Computed values

| Compound | Symmetry | System | experimental value | Method | Calculated energy band gap [eV] |
|---|---|---|---|---|---|
| magnesium oxide | - | 2D sheet | - | DFT-PBEsol | 3.60 |
| CdMg₂Pb | F-43m | - | - | DFT-PBEsol | 0.00 |
| HfTa4C5 | Immm | - | - | LAK | 0.00 |
| wurtzite BP | P63mc | - | BP (adamantine, F-43m): band gap = 2.0 eV (300 K) | PBE0 | 2.54 |
| wurtzite MgSe | P63mc | +3.6% shear strain between [0001] and [11-20] | unstrained MgSe (zinc blende, F-43m): band gap = 4.05 eV (300 K) | DFT-PBEsol | 2.47 |
| Ag₃Pd | Pnnm | - | - | DFT-r2SCAN | 0.00 |
| tin dioxide | P3₂21 | - | SnO2 (P42/mnm): band gap = 3.7 eV (n-type) | PBEsol+D3 | 1.30 |
| hafnium titanate | Pc | - | HfTiO4 (orthorhombic, Pbcn): optical gap = 3.42 eV (nanostructure, nanocrystalline sputtered film, allowed indirect transition, optical transmission) | DFT-r2SCAN | 3.31 |
| Co₂NiPd₃Si₃ | Pm | - | - | DFT (LDA) | 0.00 |
| Ge₂NiRu | P2₁/m | +2.4% (001) biaxial strain, out-of-plane dimension fixed | - | DFT-PBEsol | 0.00 |
| LuO₈Ta₂Y | C2 | +3% [010] uniaxial strain | - | DFT-r2SCAN | 4.58 |
| HfSe₈Ti₂Zr | Pmm2 | +2% (001) biaxial strain | - | GFN1-xTB (tight binding) | 0.00 |
| calcium titanate | Pm-3m | at the lattice parameters of SrTiO₃ | unstrained CaTiO3 (perovskite): band gap = 3.5 eV (approximate value) | PBE0 | 4.04 |
| Al₂CS | R-3m | +1% [1-100] uniaxial strain | - | r²SCAN+D3(BJ) | 0.29 |
| S₃SeW₂ | Cm | - | - | HSE06@PBE | 1.34 |
| GaN₃Sc₂ | P-3m1 | - | - | DFT-PBE | 0.78 |